{"compound": "MoGeO4", "space_group": "Cmmm", "method": "r2SCAN", "remark": "doubtful: it includes the strain energy of another functional's geometry", "enthalpy of formation [eV/atom]": -1.93}
{"compound": "Zr3WGe3Si5", "space_group": "P2", "method": "revTPSS", "computed band gap [eV]": 0.00}
{"compound": "AuBe5-type ZrNi5", "space_group": "F-43m", "system": "biaxial ε∥ = -2.4%, (111) plane", "method": "WC", "average DOS within approximately ±0.2 eV of the Fermi level [states/eV per atom]": 1.167, "spin polarisation in the vicinity of the Fermi level [%]": -12.42, "maximum atom-resolved spin moment [Bohr magnetons]": 0.140}
{"compound": "ordered Ge0.25Si0.75O2", "space_group": "C2", "system": "biaxial ε∥ = -1%, (100) plane", "method": "HSE06@PBE", "computed Eg^dir [eV]": 6.938}
{"compound": "NaVS2", "space_group": "R3m", "method": "r2SCAN", "net magnetization [μB/atom]": 0.50}
{"compound": "VW", "space_group": "Cmmm", "system": "biaxial ε∥ = +1%, (001) plane", "method": "PBE", "volume per atom [Å3/atom]": 14.9}
{"compound": "Ge3Si11", "space_group": "R3m", "system": "-1% uniaxial strain parallel to [0001]", "method": "GFN1-xTB (tight binding)", "effective mass of electrons [m₀]": 0.37}
{"compound": "LuPd4P2", "space_group": "P42/mnm", "method": "PBEsol", "enthalpy of formation [eV/atom]": -0.84}
{"compound": "alpha-Li2O", "method": "PBE", "remark": "doubtful", "harmonic mean of the directional hole effective masses [m₀]": 1.370}
{"compound": "Tl6SiGeF14", "space_group": "Cmmm", "system": "at 4.5 GPa", "method": "LAK", "effective mass of electrons [m₀]": 0.48}
{"compound": "TlGaSeTe", "space_group": "R3m", "system": "sheared by +3.6% between the [1-100] and [0001] axes", "method": "HSE06@PBE", "remark": "doubtful: the step to a band edge, which was taken from another method's bands, may not hold here", "computed band gap [eV]": 0.19}
{"compound": "Mn3Fe9O16", "space_group": "Pmm2", "method": "PBE+U", "enthalpy of formation [eV/atom]": -1.78}